Computed values

SnPtS4 [P3m1] was studied in PBE+D3(BJ), where its wavenumber of the lowest-lying optical phonon at the Brillouin zone centre (negative if imaginary) equals 29.28 1/cm, its ⟨ε$_∞$⟩ equals 10.89 and its static refractive index n(0) averaged over directions equals 3.299.

A sheet of GeSe (biaxial in-plane strain ε = +2.25%) was studied in LDA, where its wavenumber of the lowest-lying optical phonon at the Brillouin zone centre (negative if imaginary) equals 21.27 1/cm.

PtRb$_2$S$_2$ [Immm, no. 71] (-3.6% [100] uniaxial strain) was studied in GGA-PBE, where its wavenumber of the lowest-lying optical phonon at the Brillouin zone centre (negative if imaginary) equals 53.89 1/cm, its ⟨ε$_∞$⟩ equals 5.214 and its static refractive index n(0) averaged over directions equals 2.283.

ordered Sn$_{0.5}$Ge$_{0.5}$O$_2$ [Cmmm, no. 65] (+2% equibiaxial strain in (001)) was studied in GGA-PBEsol, where its wavenumber of the lowest-lying optical phonon at the Brillouin zone centre (negative if imaginary) equals 127.9 1/cm.

MoNbV$_2$O$_8$ [Cmmm, no. 65] was studied in PET-OMat-S (machine-learned potential) (remark: doubtful: it relaxed to a cell whose proportions differ from the given one's by over 8%), where its wavenumber of the lowest-lying optical phonon at the Brillouin zone centre (negative if imaginary) equals -688.9 1/cm.

Within PET-OMAD-S (machine-learned potential), a sheet of FeSe is found to have a wavenumber of the lowest-lying optical phonon at the Brillouin zone centre (negative if imaginary) of 139.2 1/cm.

GaAs [P6$_3$mc, no. 186] (fixed InAs cell) was studied in LDA, where its wavenumber of the lowest-lying optical phonon at the Brillouin zone centre (negative if imaginary) equals 63.25 1/cm.

Within PET-OMat-S (machine-learned potential), CdSb2 [Pna21] is found to have a wavenumber of the lowest-lying optical phonon at the Brillouin zone centre (negative if imaginary) of 27.37 1/cm.